Simulation summary

## AlSb (aluminum antimonide) (F-43m, cubic), O on Sb's site at the Sb core of the 30° Shockley partial, Burgers vector 1/6⟨112⟩, line along ⟨110⟩, glide plane (111), core structure: glide set, with its core atoms paired along the line, one defect per 17.5 Å of line
DFT-r2SCAN results
distance from O to its nearest atom (at the core, charge -1): 1.88 Å
Löwdin charge of O (at the core, charge -1): -0.81 e
distance of its best site from the core's centre (charge -1): 1.3 Å
excess Voronoi volume of its best site in the clean core (charge -1): 7.6 %

## BAs (boron arsenide) (F-43m, cubic), interstitial O at the As core of the 90° Shockley partial, Burgers vector 1/6⟨112⟩, line along ⟨110⟩, glide plane (111), core structure: glide set, with the double-period reconstruction, one defect per 13.5 Å of line
DFT-r2SCAN results
distance from O to its nearest atom (in the bulk, charge 0): 1.38 Å
Löwdin charge of O (in the bulk, charge 0): -0.59 e
relaxation volume (in the bulk, charge 0): 12.5 Å³

## SiC (silicon carbide) (P63mc, hexagonal), interstitial O at the threading edge (a-type) dislocation, polytype 4H, 1/3⟨11-20⟩(1-100) slip system, ξ = [0001], minimum-energy core among those found, linear defect density of 1 per 10.1 Å
DFT-r2SCAN results
distance from O to its nearest atom (at the core, charge +1): 1.76 Å
Löwdin charge of O (at the core, charge +1): -0.72 e
distance of its best site from the core's centre (charge +1): 2.2 Å
excess Voronoi volume of its best site in the clean core (charge +1): 7.1 %

## Au (gold) (Fm-3m, cubic), interstitial O at the 1/2⟨110⟩ 60° dislocation, Burgers vector b = 1/2⟨110⟩, ξ = ⟨110⟩, glide on (111), linear defect density of 1 per 8.7 Å
DFT-PBEsol results
distance from O to its nearest atom (at the core): 2.17 Å
Löwdin charge of O (at the core): -0.90 e
distance of its best site from the core's centre: 2.9 Å
excess Voronoi volume of its best site in the clean core: 2.9 %